- ruthenium (space group P6<sub>3</sub>/mmc), oxygen interstitial at the I<sub>1</sub> intrinsic stacking fault on the (0001) plane: RPBE on r²SCAN geometries (remark: not checked against measurements) E<sub>seg</sub> at the most favorable fault site, negative for attraction to the fault -0.759 eV